1. LiO₃Br (R3m): LAK (remark: doubtful: it includes the strain energy of another functional's geometry) ΔE_f -0.69 eV per atom [expt.: LiO3Br (phase not stated): formation enthalpy = -356.5 kJ/mol (single crystal)]
2. Ti2TaRu3 (P4/mmm): PBE (remark: doubtful: it includes the strain energy of another functional's geometry) ΔE_f -0.61 eV per atom